Computed values

orthorhombic MnAlF5 (Cmcm), Cu atom occupying a Mn lattice site, 1/6 substitution by PBEsol+DMFT -> largest local d moment surviving at long times in the paramagnet 4.923 μ_B, largest instantaneous d-shell magnetic moment 4.931 μ_B
tetragonal RuAl2 (I4/mmm), Pt atom occupying an Al lattice site, 1/18 substitution by HSE06 hybrid DFT -> computed occupied-unoccupied gap 0.000 eV
tetragonal tricalcium aluminate(101) surface (I4/mmm), 7.2 Å thin film by HSE06 hybrid DFT -> electron affinity χ 1.73 eV
hexagonal Ca3PtGa3Sn2(10-10) surface (P-62m), 6.2 Å thin film by HSE06 hybrid DFT (remark: doubtful: it includes the strain energy of another functional's geometry) -> specific surface energy 0.83 J/m2
tetragonal Zr5TaZn4(110) surface (P4/mmm), 9.4 Å thin film by r2SCAN meta-GGA -> specific surface energy 1.83 J/m2
monoclinic In6GaAs7 (Cm), Se atom occupying an As lattice site (site 3 of 7), 1/21 substitution by DFT-LDA -> computed occupied-unoccupied gap 0.000 eV
monoclinic Pb4Cd3SnSe8 (Pm), neutral Pb vacancy defect (site 3 of 4), 32-atom supercell by DFT-LDA -> computed occupied-unoccupied gap 0.000 eV
tetragonal TaCo8 (I4/mmm) by r2SCAN+rVV10 -> cell volume per atom 11.3 A^3/atom
PdNiSn, (010) surface slab, thickness ≈ 9 Å, indices referred to the ordered cell, Cu substituted for the outermost Pd by HSE06 hybrid DFT -> computed VBM–CBM gap 0.00 eV
Hf3SiO8 (P-43m), neutral O vacancy (3-fold site), 48-atom cell by r2SCANh -> computed largest eigenvalue gap in the neighborhood of the Fermi level 2.927 eV, computed occupied-unoccupied gap 2.613 eV
orthorhombic Ba2SrS3(010) surface (Immm), 9.3 Å thin film by HSEsol+SOC -> electron affinity χ 1.82 eV
Mo3VS6Se2 (P3m1), neutral O interstitial, 36-atom cell, from the pure elements by rVV10 (remark: doubtful: the cells may differ in a second way, such as a distortion that only some of them made, so their differences needn't come from the stated change) -> defect formation enthalpy ΔHf -0.97 eV